[HSE] RbAgS [P-6m2, #187]: calculated band gap = 1.27 eV
[DFT-LDA] TaPt2Cu [Pmmm]: calculated band gap = 0.00 eV
[HSE] BaSrCu3O5 [Amm2], -1% biaxial strain in the (001) plane: calculated band gap = 0.00 eV
[BEEF-vdW] Mo2PtCu [Pmm2]: calculated band gap = 0.00 eV